| formula | space group | case | method | remark | substitution energy [eV] |
|---|---|---|---|---|---|
| BiSbSe₃ | - | magnesium replacing bismuth in a sheet, 1 out of 4 | PBEsol | - | -1.05 |
| NbW2SnS8 | P-6m2 | Se substituting for S (site 2 of 4), 1 in 24 | r2SCAN+rVV10 | - | 0.48 |
| ZrO₂ | Ccce, no. 68 | bismuth replacing zirconium, +2% (110) epitaxial strain, dopant fraction 1/8 | PBEsol | - | 7.95 |
| wurtzite AlN | P6₃mc, no. 186 | germanium replacing aluminum, 1 out of 18 | PBEsol | doubtful: the cell isn't fully relaxed | 4.75 |
| B₆N₅P | Cm, no. 8 | oxygen replacing nitrogen (site 3 of 5), 1 out of 15 | MACE-MPA-0 (machine-learned potential) | - | -0.92 |
| MoTaS₂Se₂ | P6̄m2, no. 187 | chlorine replacing sulfur, 1 out of 8 | r2SCAN+rVV10 | doubtful: it includes the strain energy of another functional's geometry | -0.70 |
| AlGaAs2 | P4/mmm | Zn substituting for Al, 1 in 8 | r2SCAN | doubtful: it includes the strain energy of another functional's geometry | 0.61 |
| In₂AlGaSb₃As | P1, no. 1 | mercury replacing indium (next to 1 As and 3 Sb), 1 out of 8 | LDA | doubtful: it includes the strain energy of another functional's geometry | 0.75 |
| AgHf2Sb3 | P-4m2 | Y substituting for Hf, 1 in 8 | SevenNet-l3i5 (machine-learned potential) | - | -0.91 |
| Ge6STe5 | P1 | Ga substituting for Ge (site 1 of 6), 1 in 12 | PET-OMat-S (machine-learned potential) | doubtful | -0.21 |
| WSiC₂ | P3m1, no. 156 | boron replacing silicon (site 2 of 2), 1 out of 8 | PET-MAD-S 1.6 (machine-learned potential) | - | 1.52 |
| Ga₄SnO₈ | C2/m, no. 12 | lead replacing gallium (4-fold site), 1 out of 8 | PET-MAD-S 1.6 (machine-learned potential) | - | 4.18 |
| Ge₄Si | I4̄m2, no. 119 | bismuth replacing silicon, 1 out of 6 | r2SCAN | - | 1.46 |
| MoSi₃C₄ | P3m1, no. 156 | phosphorus replacing carbon (site 4 of 4), 1 out of 16 | PBEsol | - | 1.23 |
| SnGeSiN4 | Imma | Ga substituting for Ge, 1 in 4 | PBE | - | 0.97 |
| SrPtSi | P2₁3, no. 198 | lanthanum replacing strontium, 1 out of 8 | PET-OMat-S (machine-learned potential) | - | -0.45 |
| Ga₃AlP₂As₂ | P1, no. 1 | lead replacing aluminum, 1 out of 4 | PBE | - | 2.34 |
| In₃As₂Sb | P3m1, no. 156 | tin replacing antimony, 1 out of 4 | r2SCAN+rVV10 | doubtful: it includes the strain energy of another functional's geometry | 0.77 |
| K₂MgZnF₆ | I4/mmm, no. 139 | cesium replacing potassium, 1 out of 6 | PBEsol | doubtful: it includes the strain energy of another functional's geometry | 0.47 |
| Sr₂PdO₃ | Immm, no. 71 | fluorine replacing oxygen (next to 1 Pd), 1 out of 15 | LDA | doubtful: it includes the strain energy of another functional's geometry | -1.07 |
| Al₂PAs | R3m, no. 160 | germanium replacing arsenic, 1 out of 7 | PBEsol | doubtful: it includes the strain energy of another functional's geometry | 1.96 |
| SnGe₂SeTe₂ | P3m1, no. 156 | chlorine replacing tellurium (3-fold site), 1 out of 8 | PET-OMAD-S (machine-learned potential) | - | -0.30 |
| TiO₂ | C222₁, no. 20 | hydrogen replacing oxygen (site 3 of 3), 1 out of 24 | r2SCAN | doubtful: it includes the strain energy of another functional's geometry | 5.69 |
| stishovite (SiO2) | P42/mnm | Al substituting for Si, 1 in 16 | MACE-MPA-0 (machine-learned potential) | - | -0.05 |
| BN | - | sulfur replacing nitrogen in a sheet, 1 out of 16 | r2SCAN+D3(BJ) | - | 4.91 |
| ZnN₂H₄Se | P2₁, no. 4 | cadmium replacing zinc, 1 out of 4 | PBEsol | - | 0.42 |
| InGaAlN₃ | Cm, no. 8 | germanium replacing indium (site 1 of 2), 1 out of 6 | LDA | doubtful: it includes the strain energy of another functional's geometry | 0.28 |
| GaBP₂ | P3m1, no. 156 | magnesium replacing gallium, 1 out of 9 | PW91 | doubtful: it includes the strain energy of another functional's geometry | 0.27 |
| Mo₃VS₈ | Imm2, no. 44 | niobium replacing molybdenum (site 2 of 2), 1 out of 6 | PBE+D3(BJ) | - | -0.36 |
| CdZnSiO₄ | I2₁2₁2₁, no. 24 | fluorine replacing oxygen (site 2 of 2), 1 out of 16 | PBEsol+D3(BJ) | doubtful: it includes the strain energy of another functional's geometry | 0.93 |
| MAX-phase Ti₂CGe | - | molybdenum replacing titanium, 1 out of 16 | PBEsol | doubtful: it includes the strain energy of another functional's geometry | 1.12 |
| Ta₂WMoP₄ | Amm2, no. 38 | arsenic replacing phosphorus (next to 1 Mo, 4 Ta and 1 W), 1 out of 12 | r2SCAN | - | 0.95 |